First-principles data

[r²SCAN with semicore states] InGaZnO4 (amorphous, quench rate = 3 K/ps), O atom (bonded to 1 In, 2 Ga and 1 Zn at 1.89 to 2.23 Å), defect-free quenched configuration #3 (remark: such values missed their lab check; a learned potential made the glass): ¹⁷O quadrupole coupling C_Q (eQV_zz/h) = -2.89 MHz